r2SCAN meta-GGA run on trigonal AlAs3Ga2 in P31m, (10-10) surface, film 18.0 angstroms in thickness finished: theoretical minimum direct energy gap = 1.518 eV
r2SCAN meta-GGA run on monoclinic As3B2In2Sb in Cm, (010) surface, film 9.3 angstroms in thickness finished: theoretical minimum direct energy gap = 0.610 eV
HSE06 hybrid DFT run on LiCdInSe3 in Cm, (010) surface, 10.5 Å film finished: theoretical minimum direct energy gap = 2.544 eV
r2SCAN meta-GGA run on orthorhombic CsRbSbTl in Imm2, (100) surface, film 9.2 angstroms in thickness finished: theoretical minimum direct energy gap = 0.655 eV
HSE06 hybrid DFT run on trigonal ordered Na0.5Li0.5NbSe2 in P-3m1 finished: theoretical minimum direct energy gap = 1.599 eV
r2SCAN meta-GGA run on FeSeS in P21/c, (010) surface, 8.3 Å film finished: theoretical minimum direct energy gap = 0.444 eV
HSE06 hybrid DFT run on In3GaPSb3 in R3m, (11-20) surface, 11.1 Å film finished: theoretical minimum direct energy gap = 1.169 eV
HISS run on monoclinic ordered Ga0.8Al0.2As0.2Sb0.8 in Cm finished: theoretical minimum direct energy gap = 1.188 eV
HSE06 hybrid DFT run on cubic Ba2O6SeSr in Fm-3m, (110) surface, film 5.9 angstroms in thickness finished: theoretical minimum direct energy gap = 2.862 eV
HISS run on tetragonal Na2Se4SiZn in I-4, (100) surface, film 6.7 angstroms in thickness finished: theoretical minimum direct energy gap = 3.716 eV
HSE12 run on orthorhombic LuO3Sc in Pnma finished: theoretical minimum direct energy gap = 7.116 eV
HSE06 hybrid DFT run on Tl5BiSe4 in C2/m, (110) surface, 8.3 Å film finished: theoretical minimum direct energy gap = 2.192 eV